r2SCAN gives ScMn2 in Cmcm a B0 of 66 GPa.